Within r2SCAN meta-GGA, the recoil ejection of HfF5 from the surface of rearranged form of amorphous HfO2 with F, then modified (O replaced by 2 F: 3.3 per nm²) (outward-normal kick to the whole HfF$_{5}$ group incl. shared ligands, 1 Hf-O, 1 Hf-F and 4 F-Hf bonds to the surface, Hf 2.21 Å below the highest atom, 1.19 nm² cell, 0 K) (remark: a learned potential made the glass) is found to have an average net atomic charge (Bader) per F atom bonded to it before the recoil is applied of -0.79 e, an average net atomic charge (Bader) per Hf atom bonded to it before the recoil is applied of 2.72 e and an average net atomic charge (Bader) per O atom bonded to it before the recoil is applied of -1.28 e.